ordered Ta₀.₅Nb₀.₅N (P-3m1); DFT (PBEsol); bulk modulus 341 GPa
Rb2PdSSe (Cmc21); DFT (PBEsol); bulk modulus 31 GPa
Mg5Zn4Al4 (I4/m); PET-OMAD-S (machine-learned potential); bulk modulus 55 GPa
HfSe₃ (P2₁/m); rVV10; bulk modulus 36 GPa
Ru₆Co₆Cu₃Ni (Fmm2); PET-OMat-S (machine-learned potential); bulk modulus 188 GPa
CoPtPdNi (I-4m2); EAM (force field); bulk modulus 211 GPa
BeZn₃S₄ (P-43m); PET-MAD-S 1.6 (machine-learned potential); bulk modulus 79 GPa
CaBiSbO₄ (Cm); SevenNet-l3i5 (machine-learned potential); bulk modulus 36 GPa
Ti₄NbW₃Cu₄ (I4mm); DFT (PBEsol); bulk modulus 186 GPa
Pd₃Te₄ (Fd-3m); PET-OMAD-S (machine-learned potential); bulk modulus 84 GPa
ordered HfTa₀.₅Nb₀.₅Ge (Immm); DFT (PBEsol); bulk modulus 163 GPa
Cd₃Sn₂PbAs₃Sb₃ (Cm); r2SCAN meta-GGA; bulk modulus 43 GPa
CaAuInGa (C2/m); DFT (PBEsol); bulk modulus 70 GPa
Y6Al2N (Fm-3m); PET-MAD-S 1.6 (machine-learned potential); bulk modulus 66 GPa
MgAu₂ZnAl (P3m1); PET-OMat-S (machine-learned potential); bulk modulus 85 GPa
Rb₂GeBr₂I₂ (I4/mmm); PET-OMat-S+D3(BJ) (machine-learned potential); bulk modulus 17 GPa